First-principles data

- TiNbCoSi2 (I-4m2), at 2.5 GPa: DFT (r2SCAN) lowest optical phonon at the zone centre (negative if imaginary) 93.37 cm⁻¹
- γ′-Ni₃Ti: DFT (r2SCAN) density of states within about 0.2 eV of the Fermi level 0.362 states/eV per atom, mean Fermi velocity 2.237 10⁵ m/s, Drude plasma energy (mean over directions) 2.546 eV, resistivity times mean free path, ρλ (mean over directions) 38.21 10⁻¹⁶ Ω m²
- Fe₄Nb (I4/mmm, tetragonal): DFT (r2SCAN) volume 12.9 Å³/atom
- ordered Ba₀.₂₅Ca₀.₇₅S (Cmmm, orthorhombic), [001]–[100] shear strain: +1.5%: DFT-PBEsol energy relative to the unstrained cell 0.894 meV/atom, shear stress 0.772 GPa
- AlAs₄BIn₂ (Amm2, orthorhombic), biaxial ε_∥ = +0.75%, (001) plane: DFT (r2SCAN) lattice constant a 4.021 Å, lattice constant b 8.035 Å, lattice constant c 11.48 Å, density 5.077 g/cm³, mean distance to the nearest neighbour 2.338 Å, shortest distance from B to its first shell of neighbours 2.153 Å
- Pt₂W (I4/mmm, tetragonal): DFT-PBEsol (remark: doubtful) mean Fermi velocity 2.313 10⁵ m/s
- Br₂Cl₄InLiNa₂ (P1, triclinic), -1.6% [100] uniaxial strain: DFT (r2SCAN) longest distance from Br to its first shell of neighbours 3.081 Å, mean transverse strain 0.450 %
- Cd₆S₄SeTe (Cm, monoclinic): DFT-PBEsol formation energy -0.58 eV/atom
- Na2Te5 (C2/m): DFT (r2SCAN) density 4.736 g/cm³, mean distance to the nearest neighbour 2.966 Å, lattice constant a 9.964 Å, lattice constant b 8.788 Å, lattice constant c 5.906 Å, β of the conventional cell 112.0 °
- Na2AgTlBr6 (R3): PET-OMat-S (machine-learned potential) shear modulus (Hill average) 6.13 GPa, Young's modulus (Hill average) 16.81 GPa, elastic constant C11 30.13 GPa, elastic constant C12 18.20 GPa, elastic constant C13 16.94 GPa, elastic constant C33 31.06 GPa
- Cl₆Rb₃Sc (R3̄, rhombohedral): DFT-PBEsol mean electronic relative permittivity 2.647, long-wavelength refractive index (mean over directions) 1.627, birefringence (extraordinary less ordinary index) 0.014
- IrCoGe4 (P4/mmm): hybrid DFT (HSE06) volume 15.8 Å³/atom
- Pt3Rh (Pm-3m): vdW-DF-C09 (remark: without LO-TO splitting) highest zone-center phonon 215 cm-1
- KNaPH (P3m1): DD-r2SCANH calculated band gap 2.53 eV
- Li2TlAsI6 (R-3), +2% uniaxial strain along [0001]: DFT-PBEsol lowest optical phonon at the zone centre (negative if imaginary) 31.63 cm⁻¹, mean electronic relative permittivity 6.030, long-wavelength refractive index (mean over directions) 2.456
- FeSeTe (Pmn2₁, orthorhombic): PET-OMat-S (machine-learned potential) (remark: without LO-TO splitting) highest zone-center phonon 276 cm-1
- rhenium nitride tetrachloride (I4, tetragonal): DFT (LDA) lowest optical phonon at the zone centre (negative if imaginary) 128.6 cm⁻¹
- AgPtTi₄ (P4/mmm, tetragonal): DFT (LDA) density of states within about 0.2 eV of the Fermi level 0.620 states/eV per atom
- ordered Mo₀.₅W₀.₅Ge₂ (Cmmm, orthorhombic): DFT-PBEsol density of states within about 0.2 eV of the Fermi level 0.264 states/eV per atom
- N₃Ta₂W (P6̄2c, hexagonal), at the lattice parameters of Ta₂NbN₃: DFT (r2SCAN) density of states within about 0.4 eV of the Fermi level 0.361 states/eV per atom
- Nb2Fe (P-3m1), at 2.5 GPa: DFT (LDA) density of states within about 0.2 eV of the Fermi level 0.802 states/eV per atom
- KLaO₆Sn₂ (C2/m, monoclinic): DFT-PBEsol volume 18.6 Å³/atom
- HgMg₂Se₄Zn (P4̄m2, tetragonal): BEEF-vdW formation energy -0.83 eV/atom
- AgAl₃PtRu (Amm2, orthorhombic), at the lattice parameters of RuPtCuAl₃: DFT (r2SCAN) mean distance to the nearest neighbour 2.505 Å, mean distance from the Ag site to its 12 nearest neighbours 2.711 Å
- AlAsGaInSb₂ (Cc, monoclinic): hybrid DFT (HSE06) highest zone-centre vibration of the computed cell 334.7 cm⁻¹, energy of mixing from InGaAlAs3 and InGaAlSb3 in the Cc structure 9.624 meV/atom
- Sr2CuO3 (Immm), -1% uniaxial strain along [001]: PET-MAD-S 1.6 (machine-learned potential) lowest optical phonon at the zone centre (negative if imaginary) 120.8 cm⁻¹
- 3R-niobium(IV) sulfide, biaxial ε_∥ = -1%, (0001) plane: r2SCAN+D3(BJ) lowest optical phonon at the zone centre (negative if imaginary) 224.3 cm⁻¹
- BaMg2PtSi (I4mm): DFT-PBEsol (remark: without LO-TO splitting) highest zone-center phonon 305 cm-1
- As₂BaCu₂Sr (P3̄m1, trigonal): r2SCAN+SOC density of states within about 0.2 eV of the Fermi level 0.097 states/eV per atom
- Ba10LaMg (I4/mmm): hybrid DFT (HSE06) (remark: doubtful: it relaxed to a cell whose proportions differ from the given one's by over 8%) density of states within about 0.4 eV of the Fermi level 1.282 states/eV per atom
- OSe₃Si₂ (C2, monoclinic): evGW@r2SCAN calculated band gap 4.60 eV
- N₄Sc₃Ti (Cmmm, orthorhombic): PBEsol+DMFT largest lasting moment of a d shell in the paramagnet 0.091 μB, largest instantaneous moment of a d shell 1.349 μB, mass enhancement of the quasiparticles 1.078